Computed values

According to r²SCAN ΔSCF on r²SCAN+rVV10 geometries, a surface Hf atom (bonded to 6 O, and to F of the adsorbate; 3.1 Å below the adsorbate-free surface's top heavy atom) beside intact adsorbed CF2 on amorphous HfO2 with 6.7 OH per nm² (coverage 0.84 per nm²) (remark: its lab check passed, but had no case like this; one small patch, and a learned potential made the glass; partly dissociated, with a bond stretched by over 18%; its calibration, in a metal, may not carry over; at best metastable, as a reacted form is lower; a bond of the surface opens; less sure for a transition metal in a compound) has a binding energy E_b of the hafnium 4f7/2 level with respect to the vacuum level of the surface without adsorbates (calibrated to one measured line) of 20.96 eV.